With DFT-PBEsol, we obtain for vacancy-ordered double perovskite Cs2TeCl6 [Fm-3m] (-0.5% uniaxial strain along [110]) an elastic strain energy of 0.040 meV/atom and a σ (uniaxial, tension positive) of -0.083 GPa. With HSEsol, we obtain for GeSi11 [P-4m2] a computed E_g^dir of 1.185 eV. Calculations on Mg4SnSiO8 [F-43m] with PBE+D3(BJ) yield a computed E_g^dir of 3.218 eV. Calculations on chalcopyrite BeGeP2 (uniaxial [001] strain of -1.5%) with RPBE yield an average volume per atom of 18.0 Å³/atom.